Calculated properties

BaMg4Si3 (space group P4/mmm) was studied in r²SCAN, where its avg. on-site spring constant k of Ba equals 72 N/m, its avg. on-site spring constant k of Mg equals 73 N/m and its avg. on-site spring constant k of Si equals 105 N/m.
Within r2SCAN+U, GdCrO4 (space group I4_122) is found to have an avg. on-site spring constant k of Gd of 195 N/m, an avg. on-site spring constant k of Cr of 725 N/m and an avg. on-site spring constant k of O of 224 N/m.
tetragonal LaFeAsO was studied in r²SCAN, where its avg. on-site spring constant k of La equals 177 N/m, its avg. on-site spring constant k of Fe equals 124 N/m, its avg. on-site spring constant k of As equals 132 N/m and its avg. on-site spring constant k of O equals 136 N/m.
Within r²SCAN, Na2Ca3B5O8(SO4)2(OH)2Cl (space group C2/c) is found to have an avg. on-site spring constant k of O of 407 N/m.